First-principles data

At the RPBE on r²SCAN geometries level, Fe diffusing by the vacancy mechanism in NiAl (Pm-3m, No. 221) (on Al's site, paired with a vacancy of Al) (remark: not checked against measurements; activation energies built on it missed their lab check) shows a 3D migration barrier of 1.99 eV and an energy of the highest solute–vacancy exchange transition state above the lowest-energy solute–vacancy pair of 1.99 eV.
According to r²SCAN on HSE06 geometries, the F interstitial next to N replacing O (F_i–N_O) in c-In2O3 (charge -1, spin 1/2, about C1 symmetry, nucleus: In with 5 O at 2.14 to 2.29 Å and 1 N at 2.18 Å, 2.18 Å from the atom with the most spin) (remark: a lower, rearranged state exists; the isotropic part lacks core polarization) has an isotropic part of the ¹¹⁵In hyperfine interaction of -164 MHz and an anisotropic ¹¹⁵In hyperfine interaction constant b (A∥ = a + 2b) of -3.80 MHz.